Computed values

Q: What does HSE06 with r2SCAN's spin-orbit shift give for HfS2 on ZrS3?
A: The calculated lower sheet's gap is 2.013 eV and the calculated upper sheet's gap is 2.007 eV.

Task: estimate the HSE06 with r2SCAN's spin-orbit shift result for a WSSe/Mo₀.₂₅W₀.₇₅S₂ van der Waals heterostructure.
Answer: calculated lower sheet's gap 2.048 eV and calculated upper sheet's gap 1.904 eV

Q: What does HSE06 with r2SCAN's spin-orbit shift give for PbFI on SnSe2?
A: The calculated lower sheet's gap is 1.452 eV and the calculated upper sheet's gap is 2.774 eV.

Task: estimate the HSE06 with r2SCAN's spin-orbit shift result for a PtSe₂/InSe van der Waals heterostructure.
Answer: calculated lower sheet's gap 2.388 eV and calculated upper sheet's gap 1.741 eV

Task: estimate the HSE06 with r2SCAN's spin-orbit shift result for WSe2 on ZrNI.
Answer: calculated lower sheet's gap 1.168 eV and calculated upper sheet's gap 1.720 eV

Q: What does HSE06 with r2SCAN's spin-orbit shift give for ZrSe2 on Mo0.75W0.25Se2?
A: The calculated lower sheet's gap is 1.776 eV and the calculated upper sheet's gap is 1.075 eV.

Q: What does HSE06 with r2SCAN's spin-orbit shift give for a WSTe/PtS₂ van der Waals heterostructure (remark: unreliable, as it has next to no gap)?
A: The calculated lower sheet's gap is 2.621 eV and the calculated upper sheet's gap is 1.649 eV.

Task: estimate the HSE06 with r2SCAN's spin-orbit shift result for a HfS₂/TeO₂ van der Waals heterostructure.
Answer: calculated lower sheet's gap 3.665 eV and calculated upper sheet's gap 2.007 eV

Q: What does HSE06 with r2SCAN's spin-orbit shift give for a PtTeSe/SnSe₂ van der Waals heterostructure?
A: The calculated lower sheet's gap is 1.452 eV and the calculated upper sheet's gap is 1.131 eV.

Task: estimate the HSE06 with r2SCAN's spin-orbit shift result for PtSeS on MoSe2.
Answer: calculated lower sheet's gap 1.795 eV and calculated upper sheet's gap 2.111 eV

Q: What does HSE06 with r2SCAN's spin-orbit shift give for a WS₂/WSe₂ van der Waals heterostructure?
A: The calculated lower sheet's gap is 1.720 eV and the calculated upper sheet's gap is 2.044 eV.

Q: What does HSE06 with r2SCAN's spin-orbit shift give for HfNBr on PtSe2?
A: The calculated lower sheet's gap is 1.741 eV and the calculated upper sheet's gap is 2.972 eV.